{"compound": "Pt-Zn-Ga-Al compound PtZnGa2Al2", "space_group": "R3m, No. 160", "system": "(010)-oriented surface, 4.2 Å slab", "method": "DFT-PBEsol", "avg. NN distance r_NN [Å]": 2.507, "vertical distance between the film's topmost and bottommost nuclei [Å]": 2.514, "shortest interatomic distance d_min [Å]": 2.429}
{"compound": "NaLaW2O8 (sodium lanthanum double tungstate)", "space_group": "C2, No. 5", "method": "DFT-r2SCAN", "unit-cell edge length a [Å]": 7.588, "length of lattice vector b [Å]": 11.55, "lattice parameter c [Å]": 5.365}
{"compound": "GeBi3SbTe7", "space_group": "P3m1, No. 156", "system": "neutral O interstitial, 36-atom cell, chemical potentials of the pure elements", "method": "DFT (LDA)", "remark": "doubtful: it includes the strain energy of another functional's geometry", "energy of formation [eV]": -1.11}
{"compound": "Sn2Si3C4Ge", "space_group": "Cm, No. 8", "method": "r2SCAN+D3(BJ)-ATM", "density of electronic states g(E) within roughly 0.4 eV on either side of the Fermi level [states/eV per atom]": 0.095}
{"compound": "MoReS4 (molybdenum rhenium sulfide)", "space_group": "Cm, No. 8", "system": "freestanding sheet, layer count 2", "method": "DFT-PBE", "density of electronic states g(E) within roughly 0.2 eV on either side of the Fermi level [states/eV per atom]": 0.467}
{"compound": "HfS3 (hafnium trisulphide)", "space_group": "P2_1/m, No. 11", "system": "freestanding sheet, layer count 2", "method": "optB88-vdW", "effective mass of electrons [m0]": 0.43}
{"compound": "GeBiSbTe4", "space_group": "R3m, No. 160", "system": "freestanding sheet, layer number N = 1", "method": "optB88-vdW", "formation energy per atom [eV/atom]": -0.09}
{"compound": "Pd-Au compound Pd2Au3", "space_group": "C2/m, No. 12", "system": "(100)-oriented surface, 4.0 Å slab", "method": "DFT-PBEsol", "E_surf [J m-2]": 1.47}
{"compound": "MgCdZn4O6 (magnesium cadmium zinc oxide)", "space_group": "P2/m, No. 10", "system": "neutral antisite Cd on the Zn sublattice (site 2 of 2), 24-atom cell, chemical potentials of the pure elements", "method": "DFT-PBEsol", "energy of formation [eV]": 1.30}
{"compound": "RuNiCu2Al4", "space_group": "Cmmm", "system": "Pd substituting for Cu, 25% Pd", "method": "DFT-PBE", "density of electronic states g(E) within roughly 0.4 eV on either side of the Fermi level [states/eV per atom]": 0.373}
{"compound": "TiNi (titanium nickelide)", "space_group": "P4/mmm, No. 123", "method": "revTPSS", "ρλ figure of merit for c-axis transport [10⁻¹⁶ Ω m²]": 5.183}
{"compound": "Cd2ZnTe3 (cadmium zinc telluride)", "space_group": "P3m1, No. 156", "system": "(11-20)-oriented surface, 6.7 Å slab", "method": "PW91", "electron affinity χ [eV]": 3.54}